Calculated properties

r2SCAN run on diamond cubic Si (Fd-3m), Sb on Si's site next to interstitial C, charge 0, Cs symmetry, local vibrational mode: the highest of 3 finished: harmonic wavenumber = 1018 cm⁻¹, ω_harm (64-site cell, 1 k-point) = 1045 cm⁻¹, harmonic LVM frequency (defect carbon as ¹³C instead of ¹²C) = 985 cm⁻¹
PBEsol run on SiO₂ (amorphous, surface OH: 4.1 nm⁻²), band of the O-H stretch of OH bonded to Si (one mode per cell) at the reacting site before the step O-H* + O-MoCl4* → (O)2MoCl3* + HCl (earlier: MoCl5 binds at O-H and loses Cl as HCl), cell covering 1.5 square nanometres (remark: such values missed their lab check in r2SCAN+rVV10; one small patch, and a learned potential made the glass) finished: harmonic wavenumber = 3705 cm⁻¹